Crystal  Space group  Method  Result
LaMoO4  P4/nbm, #125  r2SCAN+U  La 5d PDOS per atom integrated over occupied states 1.1; centroid of the occupied La 5d PDOS (E_VBM = 0) -5.00 eV; La 4f PDOS per atom integrated over occupied states 0.2; centroid of the occupied La 4f PDOS (E_VBM = 0) -3.98 eV; Mo 4d PDOS per atom integrated over occupied states 3.5; centroid of the occupied Mo 4d PDOS (E_VBM = 0) -5.40 eV
Y2Co3Al  P63/mmc  r²SCAN  Y 4d PDOS per atom integrated over occupied states 2.3; band center ε_4d − EF of occupied Y states -2.27 eV; Co 3d PDOS per atom integrated over occupied states 7.7; band center ε_3d − EF of occupied Co states -2.48 eV; Al 3p PDOS per atom integrated over occupied states 2.6; band center ε_3p − EF of occupied Al states -2.56 eV
Ti3Pt4Zn2  C2/m, #12  r²SCAN  Ti 3d PDOS per atom integrated over occupied states 2.8; band center ε_3d − EF of occupied Ti states -2.61 eV; Pt 5d PDOS per atom integrated over occupied states 9.0; band center ε_5d − EF of occupied Pt states -4.06 eV; Zn 3d PDOS per atom integrated over occupied states 10; band center ε_3d − EF of occupied Zn states -7.56 eV
KBPO4F  Cc, #9  r²SCAN  K 3p PDOS per atom integrated over occupied states 6.0; centroid of the occupied K 3p PDOS (E_VBM = 0) -10.35 eV; B 2p PDOS per atom integrated over occupied states 1.0; centroid of the occupied B 2p PDOS (E_VBM = 0) -6.38 eV; P 3p PDOS per atom integrated over occupied states 1.1; centroid of the occupied P 3p PDOS (E_VBM = 0) -5.21 eV
EuRu2As2  I4/mmm, #139  r²SCAN  Eu 5d PDOS per atom integrated over occupied states 1.6; Eu 4f PDOS per atom integrated over occupied states 6.8; band center ε_4f − EF of occupied Eu states -0.44 eV; Ru 4d PDOS per atom integrated over occupied states 7.4; band center ε_4d − EF of occupied Ru states -2.67 eV; As 4s PDOS per atom integrated over occupied states 1.5
CmAtO5  C2/c, #15  r²SCAN  Cm 6d electron count per atom (filled states) 1.2; centre of gravity of the filled curium 6d states with respect to the Fermi energy -2.90 eV; Cm 5f electron count per atom (filled states) 7.0; centre of gravity of the filled curium 5f states with respect to the Fermi energy -1.03 eV; At 6p PDOS per atom integrated over occupied states 1.5; band center ε_6p − EF of occupied At states -5.84 eV
Ti6InSn  Amm2  r²SCAN  Ti 3d PDOS per atom integrated over occupied states 2.9; band center ε_3d − EF of occupied Ti states -1.19 eV; In 5s PDOS per atom integrated over occupied states 1.2; band center ε_5s − EF of occupied In states -6.26 eV; In 5p PDOS per atom integrated over occupied states 2.8; band center ε_5p − EF of occupied In states -2.36 eV
LiScPd2  P4/mmm, #123  r²SCAN  Sc 3d PDOS per atom integrated over occupied states 1.8; band center ε_3d − EF of occupied Sc states -2.51 eV; Pd 4d PDOS per atom integrated over occupied states 9.4; band center ε_4d − EF of occupied Pd states -3.27 eV
Co3RuGa4  Pmmm, #47  r²SCAN  Ga 4p PDOS per atom integrated over occupied states 2.3; band center ε_4p − EF of occupied Ga states -4.49 eV
Co2RhTe6  C2/m, #12  r²SCAN  Co 3d PDOS per atom integrated over occupied states 8.0; band center ε_3d − EF of occupied Co states -1.97 eV; Rh 4d PDOS per atom integrated over occupied states 8.3; band center ε_4d − EF of occupied Rh states -3.26 eV; Te 5s PDOS per atom integrated over occupied states 1.8; band center ε_5s − EF of occupied Te states -12.01 eV
Y6PdCu5  Cmmm, #65  r²SCAN  Y 4d PDOS per atom integrated over occupied states 2.2; band center ε_4d − EF of occupied Y states -2.02 eV; Pd 4d PDOS per atom integrated over occupied states 9.3; band center ε_4d − EF of occupied Pd states -3.46 eV; Cu 3d PDOS per atom integrated over occupied states 9.7; band center ε_3d − EF of occupied Cu states -3.12 eV
RbLaPo2  R-3m, #166  r2SCAN+rVV10  Rb 4p PDOS per atom integrated over occupied states 6.0; centroid of the occupied Rb 4p PDOS (E_VBM = 0) -10.97 eV; La 5d PDOS per atom integrated over occupied states 1.8; centroid of the occupied La 5d PDOS (E_VBM = 0) -1.70 eV; La 4f PDOS per atom integrated over occupied states 0.2; centroid of the occupied La 4f PDOS (E_VBM = 0) -0.71 eV